With rSCAN, we obtain for tetragonal Au3CsRb2 [P4/mmm] (remark: doubtful) an electron effective mass m* of 0.26 m_0.
Calculations on orthorhombic NaNbS3 [Amm2] with r2SCAN yield an electron effective mass m* of 0.47 m_0.
Calculations on InAlB2N4 [Pmm2] with PBEsol+D3 yield an electron effective mass m* of 0.35 m_0.
Calculations on Cs3AuBr2 [I4/mmm] with r2SCAN yield an electron effective mass m* of 0.51 m_0.
Calculations on trigonal AsB6N5 [P31m] with GLLB-SC yield an electron effective mass m* of 0.41 m_0.
Calculations on SrSnS3 [R-3c] with PBEsol+D3 yield an electron effective mass m* of 0.41 m_0.
Calculations on rhombohedral AlNaS2 [R-3m] with HSE06 yield an electron effective mass m* of 0.28 m_0.
Calculations on Rb2CaCd2Te4 [C2/m] with r2SCAN yield an electron effective mass m* of 0.26 m_0.
Calculations on Rb2NaLiSe2 [P-4m2] with r²SCAN-L yield an electron effective mass m* of 0.28 m_0.
Calculations on cubic Ba2O6RhV [Fm-3m] with HSE06 (remark: doubtful) yield an electron effective mass m* of 0.33 m_0.
Calculations on trigonal CaCu2Se2 [P-3m1] with HSE06 yield an electron effective mass m* of 0.15 m_0.
With rVV10, we obtain for orthorhombic Be4MgS2Se3 [Imm2] an electron effective mass m* of 0.42 m_0.
With HSE06, we obtain for rhombohedral Pb4Se2SnTe3 [R3m] (remark: doubtful) an electron effective mass m* of 0.14 m_0.
With MVS, we obtain for tetragonal AlNaTe2 [I-42d] (remark: doubtful) an electron effective mass m* of 0.46 m_0.
Calculations on In4P3As [P3m1] with r2SCAN yield an electron effective mass m* of 0.06 m_0.
Calculations on trigonal BeS3Zn2 [P3m1] with PBEsol yield an electron effective mass m* of 0.22 m_0.
Calculations on PdO2 [R-3m] with LDA yield an electron effective mass m* of 0.83 m_0.
Calculations on tetragonal CsHgNaSe2 [I-4m2] with WC yield an electron effective mass m* of 0.12 m_0.
With r2SCAN, we obtain for rhombohedral CsI6LuRb2 [R3] (remark: doubtful) an electron effective mass m* of 2.13 m_0.
Calculations on Cd2Si2AsSb3 [C2] with r2SCAN yield an electron effective mass m* of 0.05 m_0.
With PBEsol, we obtain for Li2CrInO4 [C2/m] an electron effective mass m* of 0.54 m_0.
Calculations on trigonal BeCdSSe [P3m1] with r2SCAN yield an electron effective mass m* of 0.24 m_0.
Calculations on rhombohedral BaBi2Se4 [R-3m] with vdW-DF3-opt1 yield an electron effective mass m* of 0.18 m_0.
Calculations on tetragonal O4SbTa [I41/a] with r2SCAN yield an electron effective mass m* of 0.86 m_0.
With WC, we obtain for hexagonal AsLiZn [P63/mmc] an electron effective mass m* of 0.08 m_0.
With HSE06, we obtain for CsRbCa2P2 [P4mm] an electron effective mass m* of 0.27 m_0.
With WC, we obtain for trigonal CuF6LiSr [P312] an electron effective mass m* of 4.28 m_0.
Calculations on trigonal Mg6STe5 [P31m] with PBEsol yield an electron effective mass m* of 0.19 m_0.
Calculations on trigonal AgH6Rb2Rh [P-3m1] with optB88-vdW yield an electron effective mass m* of 0.80 m_0.
Calculations on Ca4N2HI [R-3m] with TASK yield an electron effective mass m* of 0.75 m_0.
Calculations on Ba3OSe2 [P-3m1] with MS0 yield an electron effective mass m* of 0.47 m_0.
With PBEsol+D3(BJ), we obtain for CaO4Br2 [Ccce] (remark: doubtful: it relaxed to a cell whose proportions differ from the given one's by over 8%) an electron effective mass m* of 0.54 m_0.